r2SCAN+D3(BJ) run on GeCl2Br2 (C2/c, monoclinic) finished: cell volume per atom = 31.6 Å³ per atom
HSE06 run on Cu2GeTe3 (Cm, monoclinic), atomic ordering with Imm2 symmetry finished: DOS near E_F (about ±0.4 eV) = 0.097 states/eV per atom